Computed values

RhPd2Al2 [Cmmm] by r2SCAN -> Rh 4d contribution to N(E_F) in states per eV per Rh atom 0.10, Pd 4d contribution to N(E_F) in states per eV per Pd atom 0.13, Al 3p contribution to N(E_F) in states per eV per Al atom 0.14
Y3Pd2 [P4/mbm] by r2SCAN -> E_form -0.7 eV atom⁻¹
CrRu5 [Amm2] by r2SCAN -> largest on-site spin moment (sphere-integrated) 2.23 Bohr magnetons
CsCl-type rubidium iodide [Pm-3m] by r2SCAN+SOC -> hole-band spin splitting 0.00 meV, valence-band spin-splitting coefficient α 0.00 eV Å, SOC-induced conduction-band spin splitting 0.00 meV, k-linear conduction-band spin-splitting coefficient 0.00 eV Å